Calculated properties

Task: estimate the DFT (r2SCAN) result for Zn₃Pb₂SeTe₄ (space group Immm).
Answer: E_form -0.31 eV atom⁻¹